Computed values

Within r²SCAN, Y₂CoCH₂ [Immm, #71] is found to have a volume of 13.4 Å³/atom.

Within HSE, Ag2 As2 Th1 [P3̄m1, #164] is found to have an electronic permittivity of 14.56, a lowest optical vibration at Γ of 69 cm⁻¹ and a highest vibration at Γ, with the longitudinal shift of 200 cm⁻¹.

Ca1 F1 Hg5 Tl1 [P4/nmm, #129] was studied in r2SCAN+rVV10, where its formation energy equals -0.91 eV/atom.

Within r2SCAN+rVV10, ordered Ba₀.₅Sr₀.₅TiO₃ [R3m, #160] is found to have a formation energy of -3.50 eV/atom.